First-principles data

Crystal & System & Theory & Density [g/cm³] & Mean distance to the nearest neighbour [Å] & Shortest distance from N to its first shell of neighbours [Å] & Longest distance from N to its first shell of neighbours [Å] & Strain normal to the (001) plane [%] & measured \\
\hline
zinc-blende InN & -1.2% equibiaxial strain in (001) & r2SCAN & 6.886 & 2.161 & 2.161 & 2.161 & 1.586 & unstrained InN (cubic, F-43m): density = 6.97 g/cm³ (X-ray) \\